DFT results

Task: estimate the DFT (PBE) result for As$_2$Sc$_3$W$_3$ (Amm2) (pressure: 2 GPa).
Answer: cell volume per atom 17.1 A^3/atom

Task: estimate the PET-OMat-S (machine-learned potential) result for AsFePt (P$\bar{6}$2m) ((0001) plane strained biaxially by -2.4%).
Answer: cell volume per atom 14.6 A^3/atom

Q: What does DFT (PBEsol) give for TiTaMo2 (Imm2) (+3% biaxial strain in the (100) plane)?
A: The cell volume per atom is 16.5 A^3/atom.

Task: estimate the DFT (PBEsol) result for Mg4GeSiO8 (P3m1).
Answer: cell volume per atom 10.7 A^3/atom